Computed values

surface-bound Mo(CO) on silicon-terminated tetragonal MoSi2(112) / rev-vdW-DF2 (remark: this method missed its lab check) / reaction energy to form it from solid molybdenum and gaseous CH4, H2O and H2 1.48 eV
adsorbed CCHCHCC(CHC)CHO on Ru(10-15) / RPBE//rev-vdW-DF2 (remark: the same calculation in rev-vdW-DF2 missed its lab check) / ΔE_f (vs. CH4(g), H2O(g), H2(g)) 10.87 eV
adsorbed CH3N(C)CH3 on Al/Co-terminated CoAl(110) / optB88-vdW//rev-vdW-DF2 (remark: the same calculation in rev-vdW-DF2 missed its lab check) / ΔE_f (vs. CH4(g), NH3(g), H2(g)) 2.00 eV
interstitial F in amorphous In-Ga oxide (In:Ga = 1:1), at a site where it rests at charge -1 as a fluoride ion, with F bonded to Ga at 2.02 Å, Ga at 2.06 Å, In at 2.40 Å, Fermi level at the conduction band minimum, against ½F2 / r2SCAN (remark: a learned potential made the glass; not checked against measurements; one site in one model) / energy of formation for charge state -1 -2.94 eV